Simulation summary

According to DFT (PBEsol), the (110) surface of Mg3ZnIn2 (P4/mmm) (4.4 Å film) has a work function of 3.8 eV. At the r2SCAN+SOC level, Pt2AgB (110) (P21/m) (12.5 Å thin film) shows a density of states within about 0.2 eV of the Fermi level of 0.292 states/eV per atom. At the HSE03 level, the Va_Pd^{×} defect (site 3 of 3) in Pd5CuSn2 (Pbam) (32-site supercell) shows a density of states within about 0.4 eV of the Fermi level of 0.319 states/eV per atom. At the MACE-MPA-0 (machine-learned potential) level, PdIn2 (Fm-3m) shows a volume of 23 Å³ per atom. According to DFT-LDA, SrGa2Si2 (11-20) (P-3m1) (8.4 Å thin film) (remark: doubtful) has a work function of 3.2 eV. At the HSE06 hybrid DFT level, Pt2Pd7 (11-20) (P-31m) (4.8 Å thin film) shows a theoretical band gap of 0.0 eV. At the HSE06 hybrid DFT level, Co4InO8 (F-43m) (remark: doubtful: it includes the strain energy of another functional's geometry) shows a formation energy of -1.2 eV per atom. According to DFT (PBEsol), HfZr5In4 (P4/mmm) has a density of states within about 0.2 eV of the Fermi level of 0.793 states/eV per atom, a shear modulus (Hill average) of 47.47 GPa, a Young's modulus (Hill average) of 123.5 GPa, an elastic constant C11 of 168.5 GPa, an elastic constant C12 of 57.49 GPa and an elastic constant C13 of 84.11 GPa. According to DFT (PBEsol), NbMoN (100) (P4/nmm) (6.1 Å thin film) has a surface energy of 3.3 J/m². At the r2SCAN+rVV10 level, the Co_Ge defect (8-fold site) in Ca5Ge3O (Fmmm) (1 out of 12) shows a density of states within about 0.4 eV of the Fermi level of 0.450 states/eV per atom, a spin polarisation near the Fermi level of -2.49 %, a net spin moment of the cell of 4.732 μB and a largest spin moment on one atom of 2.038 μB. At the rVV10 level, the I_Te defect (4-fold site) in TaTe2Br2 (C2/m) (1 out of 16) shows a substitution energy of -0.3 eV. When GeSe2 (amorphous) is measured, the optical gap is 2.24 eV (298 K, approximate). According to DD-PBE0, GeSe2 (I-42d) has a theoretical widest gap near the Fermi level of 2.639 eV and a theoretical gap between filled and empty levels of 2.639 eV. According to BEEF-vdW, the Y_Ba defect in cubic barium zirconate (1 out of 8) (remark: doubtful: it includes the strain energy of another functional's geometry) has a substitution energy of 1.8 eV. At the HSE06 hybrid DFT level, the (100) surface of HfGeO4 (P-421m) (11.6 Å film) shows a theoretical smallest direct gap of 4.841 eV. According to DFT (PBEsol), Y2Pt2In3 (110) (C2/m) (11.9 Å thin film) has a surface energy of 1.3 J/m². At the HSE06 hybrid DFT level, the (100) surface of RbCuO2 (Cmcm) (9.7 Å film) shows a theoretical band gap of 2.6 eV. According to DFT (PBEsol), Pd6In2SnSb (Pmm2) has a volume of 18 Å³ per atom. According to mBEEF, Ca2CdSbBr3 (P4/mmm) (remark: doubtful: the cell and its end members may not have kept one structure) has an energy of mixing from Ca3SbBr3 and Cd3SbBr3 in the Pm-3m structure of -30.38 meV/atom. According to HSE06+D3(BJ), P substituting for S (site 4 of 4) in W2VReS8 (Pmm2) (1 in 16) (remark: doubtful: it includes the strain energy of another functional's geometry) has a substitution energy of 1.9 eV. At the r2SCAN meta-GGA level, the O_i^{×} defect in BaBi4O6Br2 (I4/mmm) (26-site supercell) shows a density of states within about 0.4 eV of the Fermi level of 0.154 states/eV per atom. At the PET-OMat-S+D3(BJ) (machine-learned potential) level, Na2SrCoO4 (I-4) shows a shear modulus (Hill average) of 28.97 GPa, a Young's modulus (Hill average) of 76.58 GPa, an elastic constant C11 of 181.6 GPa, an elastic constant C12 of 48.96 GPa, an elastic constant C13 of 36.92 GPa and an elastic constant C33 of 83.80 GPa. According to r2SCAN meta-GGA, LaPd2Sn2 (110) (C2/m) (13.0 Å thin film) has a surface energy of 1.1 J/m². At the r2SCAN meta-GGA level, MgLa2Al (110) (Fm-3m) (13.5 Å thin film) shows a mean distance to the nearest neighbour of 3.312 Å, a distance between the film's outermost nuclei of 11.16 Å and a shortest distance between two atoms of 3.268 Å. At the MACE-MPA-0+D3(BJ) (machine-learned potential) level, the Al_In defect (4-fold site) in In2Te3 (indium(III) telluride) (P1) (1 out of 14) shows a substitution energy of -0.2 eV. According to DFT (PBEsol), BaIrP (010) (Cmce) (7.7 Å thin film) has a work function of 4.0 eV. According to r2SCAN+rVV10, Mo substituting for W (site 4 of 4) in W2SSe3 (P3m1) (1 in 12) has a substitution energy of -0.4 eV. At the TPSS level, the Se_S^{×} defect (next to 2 Hf and 1 Ti) in a sheet of Hf2TiS4Se2 (27-atom simulation cell, with respect to the elemental phases) (remark: doubtful: it includes the strain energy of another functional's geometry) shows a formation energy of 0.3 eV. According to DFT (PBEsol), ordered Hf0.25Zr0.75PdGe (Cm) has a density of states within about 0.4 eV of the Fermi level of 0.288 states/eV per atom and an energy of mixing from ZrPdGe and HfPdGe in the P63mc structure of -0.640 meV/atom. At the OFR2 level, In substituting for Mg in Mg3Pd2AuGa3 (P-62m) (1 in 9) (remark: doubtful: it includes the strain energy of another functional's geometry) shows a substitution energy of 0.5 eV. At the r2SCAN meta-GGA level, the S_P^{×} defect in a sheet of AuPS2 (32-site supercell) shows a height between the outermost atoms of 3.591 Å, a mean outward shift of the defect site's first shell of neighbours of 0.091 Å and a largest shift of a host atom of 0.691 Å. According to rVV10, the Te_I defect in AlICl6 (P21) (1 out of 6) has a substitution energy of -0.5 eV. According to PET-MAD-S 1.6 (machine-learned potential), PbCO2Cl (110) (C2/m) (12.4 Å thin film) has a surface energy of 0.3 J/m².